Calculated properties

Ta4AlW5 [P4/mmm] / GGA-PBEsol / lowest optical phonon at the zone centre (negative if imaginary): 47.89 cm⁻¹
K2CsOI [P4/mmm] / HSE / volume: 34 Å³ per atom
Rh7In [Fm-3m] / LDA (VWN) / density of states within about 0.2 eV of the Fermi level: 1.068 states/eV per atom
TaMnFeSn [F-43m] / LDA / formation energy: -0.2 eV per atom